Calculated properties

Li2CuAgO4 [Pmm2] was studied in HISS (remark: doubtful: it includes the strain energy of another functional's geometry), where its energy of mixing from Cu3AgO4 and Li3AgO4 in the Pmmm structure equals -18.91 meV/atom.
Within PBEsol, LiCu2AgO4 [Pmm2] (remark: doubtful: the cell and its end members may not have kept one structure) is found to have an energy of mixing from Cu3AgO4 and Li3AgO4 in the Pmmm structure of -91.94 meV/atom.